r2SCAN predicts that K3Gd(PO4)2 in P2_1/m, monoclinic has a vibrational free energy (50 K) of 75 meV/atom, a vibrational free energy (100 K) of 73 meV/atom, a vibrational free energy (200 K) of 61 meV/atom, a vibrational free energy (298 K) of 42 meV/atom, a vibrational free energy (600 K) of -50 meV/atom and a vibrational free energy (1000 K) of -226 meV/atom.
r2SCAN gives V23C6 in Fm-3m, cubic a vibrational free energy (50 K) of 57 meV/atom, a vibrational free energy (100 K) of 56 meV/atom, a vibrational free energy (200 K) of 48 meV/atom, a vibrational free energy (298 K) of 31 meV/atom, a vibrational free energy (600 K) of -59 meV/atom and a vibrational free energy (1000 K) of -236 meV/atom.
r2SCAN+rVV10 gives cesium tetrachloropalladate(II) in P4/mmm, tetragonal a vibrational free energy (50 K) of 23 meV/atom, a vibrational free energy (100 K) of 16 meV/atom, a vibrational free energy (200 K) of -12 meV/atom, a vibrational free energy (298 K) of -51 meV/atom, a vibrational free energy (600 K) of -215 meV/atom and a vibrational free energy (1000 K) of -491 meV/atom.
r2SCAN predicts that double perovskite calcium orthotellurate has a vibrational free energy (50 K) of 65 meV/atom, a vibrational free energy (100 K) of 63 meV/atom, a vibrational free energy (200 K) of 55 meV/atom, a vibrational free energy (298 K) of 38 meV/atom, a vibrational free energy (600 K) of -48 meV/atom and a vibrational free energy (1000 K) of -218 meV/atom.
r2SCAN predicts that RbCON4H in P-1, triclinic has a vibrational free energy (50 K) of 139 meV/atom, a vibrational free energy (100 K) of 136 meV/atom, a vibrational free energy (200 K) of 124 meV/atom, a vibrational free energy (298 K) of 107 meV/atom, a vibrational free energy (600 K) of 29 meV/atom and a vibrational free energy (1000 K) of -118 meV/atom.
r2SCAN predicts that Ti4Ge3Si in P21/m has a vibrational free energy (50 K) of 43 meV/atom, a vibrational free energy (100 K) of 41 meV/atom, a vibrational free energy (200 K) of 29 meV/atom, a vibrational free energy (298 K) of 7 meV/atom, a vibrational free energy (600 K) of -101 meV/atom and a vibrational free energy (1000 K) of -302 meV/atom.
r2SCAN gives Cu4TiTe4 in I-42m, tetragonal a vibrational free energy (50 K) of 25 meV/atom, a vibrational free energy (100 K) of 19 meV/atom, a vibrational free energy (200 K) of -5 meV/atom, a vibrational free energy (298 K) of -40 meV/atom, a vibrational free energy (600 K) of -192 meV/atom and a vibrational free energy (1000 K) of -453 meV/atom.
r2SCAN predicts that Ba3Ga2N4 in Pnna, orthorhombic has a vibrational free energy (50 K) of 47 meV/atom, a vibrational free energy (100 K) of 44 meV/atom, a vibrational free energy (200 K) of 27 meV/atom, a vibrational free energy (298 K) of 2 meV/atom, a vibrational free energy (600 K) of -115 meV/atom and a vibrational free energy (1000 K) of -327 meV/atom.
r2SCAN gives TiPtSi in Pnma, orthorhombic a vibrational free energy (50 K) of 43 meV/atom, a vibrational free energy (100 K) of 40 meV/atom, a vibrational free energy (200 K) of 26 meV/atom, a vibrational free energy (298 K) of 3 meV/atom, a vibrational free energy (600 K) of -110 meV/atom and a vibrational free energy (1000 K) of -318 meV/atom.
r2SCAN gives GeSi in C2/m a vibrational free energy (50 K) of 48 meV/atom, a vibrational free energy (100 K) of 46 meV/atom, a vibrational free energy (200 K) of 33 meV/atom, a vibrational free energy (298 K) of 12 meV/atom, a vibrational free energy (600 K) of -94 meV/atom and a vibrational free energy (1000 K) of -292 meV/atom.
r2SCAN gives Ag2ZnIn2S5 in Cm, monoclinic a vibrational free energy (50 K) of 32 meV/atom, a vibrational free energy (100 K) of 26 meV/atom, a vibrational free energy (200 K) of 4 meV/atom, a vibrational free energy (298 K) of -29 meV/atom, a vibrational free energy (600 K) of -171 meV/atom and a vibrational free energy (1000 K) of -419 meV/atom.
r2SCAN gives K3B6O10Br in R3m a vibrational free energy (50 K) of 108 meV/atom, a vibrational free energy (100 K) of 106 meV/atom, a vibrational free energy (200 K) of 97 meV/atom, a vibrational free energy (298 K) of 83 meV/atom, a vibrational free energy (600 K) of 12 meV/atom and a vibrational free energy (1000 K) of -131 meV/atom.
r2SCAN+U predicts that NiSn(BO3)2 in R-3, rhombohedral has a vibrational free energy (50 K) of 102 meV/atom, a vibrational free energy (100 K) of 101 meV/atom, a vibrational free energy (200 K) of 96 meV/atom, a vibrational free energy (298 K) of 85 meV/atom, a vibrational free energy (600 K) of 21 meV/atom and a vibrational free energy (1000 K) of -113 meV/atom.
r2SCAN+rVV10 gives Al2Te5 in C2/m, monoclinic a vibrational free energy (50 K) of 25 meV/atom, a vibrational free energy (100 K) of 19 meV/atom, a vibrational free energy (200 K) of -8 meV/atom, a vibrational free energy (298 K) of -45 meV/atom, a vibrational free energy (600 K) of -202 meV/atom and a vibrational free energy (1000 K) of -471 meV/atom.
r2SCAN predicts that Na2Gd2MgSi4O12F2 in P21/c has a vibrational free energy (50 K) of 80 meV/atom, a vibrational free energy (100 K) of 79 meV/atom, a vibrational free energy (200 K) of 71 meV/atom, a vibrational free energy (298 K) of 56 meV/atom, a vibrational free energy (600 K) of -24 meV/atom and a vibrational free energy (1000 K) of -182 meV/atom.
r2SCAN predicts that C49 titanium disilicide has a vibrational free energy (50 K) of 55 meV/atom, a vibrational free energy (100 K) of 54 meV/atom, a vibrational free energy (200 K) of 46 meV/atom, a vibrational free energy (298 K) of 30 meV/atom, a vibrational free energy (600 K) of -58 meV/atom and a vibrational free energy (1000 K) of -232 meV/atom.